Calculated properties

At the r²SCAN+rVV10 level, NH4AuBr3 [Pmc21, no. 26] shows an atomic volume of 17.6 A^3/atom.
At the HSE06 level, PdIn5S8 [F-43m] shows a theoretical electronic band gap of 0.00 eV.